* SrIr2Ge2 (I4/mmm), (100) surface, 4.2 Å film: HSE06 work function Φ 4.1 eV